{"formula": "product complex (PC) for HfH₂F₂ + H₂ → HfH₃F + HF (protolysis, gas phase)", "case": "spin multiplicity 1", "xc": "r2SCAN-D4//ωB97X-D3(BJ)", "remark": "not checked against measurements", "enthalpy relative to the separated reactants at 298 K [kJ mol⁻¹]": 213.4}
{"formula": "precursor complex in the gas-phase ligand metathesis of InHCl₂ with BH₃ giving InH₂Cl and BH₂Cl", "case": "spin multiplicity 1", "xc": "PBE0-D3(BJ)//ωB97X-D3(BJ)", "remark": "not checked against measurements", "enthalpy relative to the separated reactants at 298 K [kJ mol⁻¹]": -110.6}
{"formula": "reactant complex of the gas-phase protolysis Pt(CH3O)(CH3)2Cp + CH3OH → Pt(CH3O)2(CH3)Cp + CH4", "case": "spin multiplicity 1", "xc": "PBE0-D3(BJ)//ωB97X-D3(BJ)", "remark": "not checked against measurements", "enthalpy relative to the separated reactants at 298 K [kJ mol⁻¹]": -44.3}
{"formula": "intermediate in the gas-phase ligand-exchange reaction HfH₂Cl₂ + AlH₃ → HfH₃Cl + AlH₂Cl", "case": "2S+1 = 1, both reactant-side and product-side bonds present", "xc": "ωB97M-V//ωB97X-D3(BJ)", "remark": "not checked against measurements", "enthalpy relative to the separated reactants at 298 K [kJ mol⁻¹]": -93.0}
{"formula": "precursor complex in the gas-phase ligand metathesis of ScBr₃ with GeH₄ giving ScHBr₂ and GeH₃Br", "case": "spin multiplicity 1", "xc": "PBE0-D3(BJ)//ωB97X-D3(BJ)", "remark": "not checked against measurements", "enthalpy relative to the separated reactants at 298 K [kJ mol⁻¹]": -43.6}
{"formula": "the reactant complex of the gas-phase ligand exchange RhCl3 + SiH2I2 → RhCl2I + SiH2ClI", "case": "singlet", "xc": "PBE0-D3(BJ)//ωB97X-D3(BJ)", "remark": "not checked against measurements; a ground state's spin is unsure", "enthalpy relative to the separated reactants at 298 K [kJ mol⁻¹]": -94.8}
{"formula": "the reactant complex of the gas-phase oxidative addition Pt(CH3)2(CO) + N2H4 → Pt(CH3)2(NH2)2(CO)", "case": "singlet", "xc": "PBE0-D3(BJ)//ωB97X-D3(BJ)", "remark": "not checked against measurements", "enthalpy relative to the separated reactants at 298 K [kJ mol⁻¹]": -117.6}
{"formula": "reactant complex of the gas-phase protolysis Hf(N(CH3)2)3Cp + HCOOH → Hf(N(CH3)2)3(HCOO) + CpH", "case": "spin multiplicity 1", "xc": "ωB97M-V//ωB97X-D3(BJ)", "remark": "not checked against measurements", "enthalpy relative to the separated reactants at 298 K [kJ mol⁻¹]": -53.5}
{"formula": "intermediate of the gas-phase ligand exchange Sc(Me-amd)Cp2 + AlCl3 → Sc(Me-amd)CpCl + AlCpCl2", "case": "singlet, with both the old and the new bonds; Me-amd: N,N'-dimethylacetamidinate", "xc": "PBE0-D3(BJ)//ωB97X-D3(BJ)", "remark": "not checked against measurements", "enthalpy relative to the separated reactants at 298 K [kJ mol⁻¹]": -96.7}
{"formula": "product complex of the gas-phase ligand exchange Sc(Me-amd)Cp2 + AlCl3 → ScCp2Cl + Al(Me-amd)Cl2", "case": "singlet; Me-amd: N,N'-dimethylacetamidinate", "xc": "PBE0-D3(BJ)//ωB97X-D3(BJ)", "remark": "not checked against measurements", "enthalpy relative to the separated reactants at 298 K [kJ mol⁻¹]": -188.3}
{"formula": "precursor complex in the gas-phase ligand metathesis of ReCl₅ with SiH₂Cl₂ giving ReHCl₄ and SiHCl₃", "case": "spin triplet", "xc": "r2SCAN-D4//ωB97X-D3(BJ)", "remark": "not checked against measurements; strong spin-orbit coupling is left out", "enthalpy relative to the separated reactants at 298 K [kJ mol⁻¹]": -7.2}
{"formula": "intermediate of the gas-phase addition MoO2(acac)2 + BCl3 → MoO(BCl2O)(acac)2Cl", "case": "singlet, with both the old and the new bonds; acac: acetylacetonate", "xc": "PBE0-D3(BJ)//ωB97X-D3(BJ)", "remark": "not checked against measurements", "enthalpy relative to the separated reactants at 298 K [kJ mol⁻¹]": -20.3}